| Formula | Space group | Case | Method | Remark | Electron affinity [eV] |
|---|---|---|---|---|---|
| monoclinic copper tin bismuth selenide (CuSnBiSe3) | P21/m, No. 11 | (001) surface, 8.8 Å film | BEEF-vdW | - | 4.2 |
| cubic francium iridium fluoride (Fr3IrF6) | Fm-3m, No. 225 | (110) surface, 10.2 Å film | r2SCAN+D3(BJ) | - | 1.6 |
| orthorhombic potassium sodium palladium selenide (KNaPdSe2) | Cmc21, No. 36 | (110) surface, 14.3 Å film | WC | - | 3.5 |
| trigonal magnesium actinium rhenium oxide (MgAcReO6) | P312, No. 149 | (11-20) surface, 10.5 Å film | DFT (r2SCAN) | - | 5.3 |
| tetragonal Be2SeTe(110) surface | I-42d, No. 122 | 9.5 Å film | HSE03 | - | 3.6 |
| orthorhombic sodium calcium tantalum oxide (Na3Ca2TaO6) | Fddd, No. 70 | (001) surface, 14.6 Å film | DFT (PBEsol) | - | 1.0 |
| rhombohedral indium bismuth telluride (InBiTe2) | R3m, No. 160 | (11-20) surface, 8.8 Å film | DFT (PBEsol) | - | 3.9 |
| In4GaAsSb4 | Imm2 | (100) surface, 9.0 Å film | hybrid DFT (HSE06) | - | 3.8 |
| La2ScInO6 | P21/c | (010) surface, 11.3 Å film | r2SCAN+D3(BJ)-ATM | - | 2.4 |
| triclinic As2OS2 | P1, No. 1 | 2D form, 2 layers | PBEsol+D3(BJ) | - | 4.0 |
| orthorhombic potassium phosphide (KP) | P212121, No. 19 | (100) surface, 9.0 Å film | hybrid DFT (HSE06) | - | 2.3 |
| CsMgBr3 | P63/mmc | (10-10) surface, 13.1 Å film | hybrid DFT (HSE06) | - | 1.2 |
| orthorhombic strontium cadmium antimonide (Sr2CdSb2) | Cmc21, No. 36 | (010) surface, 8.8 Å film | HSE12 | - | 2.0 |
| cubic titanium tin telluride (Ti4SnTe8) | F-43m, No. 216 | (001) surface, 5.6 Å film | hybrid DFT (HSE06) | doubtful | 4.7 |
| LaY3S6 | P21/m | (010) surface, 7.9 Å film | DFT (PBEsol) | - | 3.7 |
| Bi2Sb4S4Te5 | Cm | sheet, 1 layer | HSE12+SOC | - | 4.8 |
| Mo5S6Se4 | Cm | sheet, 2 layers | vdW-DF3-opt1 | - | 4.3 |
| tetragonal lead tin sulfide (Pb4SnS5) | I4/m, No. 87 | (110) surface, 6.6 Å film | DFT (PBEsol) | - | 3.3 |
| orthorhombic strontium sulfide (SrS3) | Aea2, No. 41 | (010) surface, 12.1 Å film | hybrid DFT (HSE06) | - | 3.2 |
| trigonal Eu2O2S(11-20) surface | P-3m1, No. 164 | 3.8 Å film | hybrid DFT (HSE06) | doubtful | 3.3 |
| tetragonal indium gallium tungsten oxide (InGaWO6) | P-421m, No. 113 | (100) surface, 4.7 Å film | DFT (PBEsol) | - | 5.4 |
| tetragonal CdNa2Se4Si(100) surface | I-42m, No. 121 | 11.2 Å film | DFT (PBEsol) | - | 3.8 |
| rhombohedral CdSeTe4Zn4(11-20) surface | R3m, No. 160 | 8.6 Å film | DFT (PBEsol) | - | 3.6 |
| orthorhombic AlIn4PSb4(100) surface | Imm2, No. 44 | 8.9 Å film | HISS | doubtful: this k-mesh is coarse for a metal | 3.7 |